DFT results

Calculations on B1 AlN ((001) biaxial strain, ε = +1.2%) with PBEsol yield a strain energy of 3.438 meV atom⁻¹ and a ⟨σ∥⟩ (tension positive) of 5.553 GPa.